Simulation summary

formula	system	theory	remark	σ_abs at the only O K-edge peak [Mb]
amorphous InGaZnO4 (cooled at 270 K/ps)	O atom (neighbours Ga at 1.84 Å (which has 4 O), Ga at 1.86 Å (4 O), In at 2.18 Å (5 O)), defect-free, quenched sample 4, 1 eV broadening, energy scale calibrated to ZnO's measured peak	r2SCAN with half a core hole	not checked against measurements; a learned potential made the glass	1.23